Simulation summary

Compound	System	Method	Remark	Bond length averaged over the stretching bonds [Å]
a-SiO2 surface at a coverage of 4.1 OH/nm²	band of the Si-O stretch of OH bonded to Si (the higher in wavenumber of 2 such; 2 modes per cell) at the reacting site after the step O-H* + Hf(NEtMe)4 → O-Hf(NEtMe)3* + HNEtMe, cell area 1.5 nm²	rev-vdW-DF2	one small patch, and a learned potential made the glass; the product may have lower forms	1.621